Within r2SCAN+SOC, Sc2RuAl3 in P63/mmc (remark: doubtful: it includes the strain energy of another functional's geometry) is found to have a ΔH_f of -0.71 eV per atom.
ZrZn2F8 in C2/m was studied in HSE06, where its ΔH_f equals -3.09 eV per atom.
Within optB86b-vdW, In2Sb4Se4Te5 in Cm (remark: doubtful: it includes the strain energy of another functional's geometry) is found to have a ΔH_f of -0.22 eV per atom.
Pt2OCl2 in I41/amd was studied in LAK (remark: doubtful: it includes the strain energy of another functional's geometry), where its ΔH_f equals -0.64 eV per atom.
Within PET-OMat-S (machine-learned potential), iron trialuminide in P42/mnm is found to have a ΔH_f of -0.33 eV per atom. Experiment gives FeAl3 (C2/m) a formation enthalpy of -105 kJ/mol, or -0.273 eV/atom (298 K).
Pd2PtIrGe4 in Pm was studied in LDA (remark: doubtful: it includes the strain energy of another functional's geometry), where its ΔH_f equals -0.48 eV per atom.
Within PBEsol, Mo2V3NbSi4 in Amm2 is found to have a ΔH_f of -0.50 eV per atom.
Within r2SCAN+rVV10, Hg2Cd2SrBa in Imm2 (remark: doubtful: it includes the strain energy of another functional's geometry) is found to have a ΔH_f of -0.40 eV per atom.